Crystal & Space group & Functional & Cell volume per atom [Å^3/atom] \\
\hline
Ba2Fe3CdAs4 & P4/nmm, No. 129 & r²SCAN & 23 \\